Co4MgSn6 (I-42m, tetragonal), (001) surface plane, d_slab = 9.3 Å; SevenNet-l3i5 (machine-learned potential); E_surf: 0.6 J/m²
AgAlGa3 (P63mc, hexagonal), (10-10) surface plane, d_slab = 7.7 Å; DFT (r2SCAN) (remark: doubtful: it includes the strain energy of another functional's geometry); E_surf: 0.6 J/m²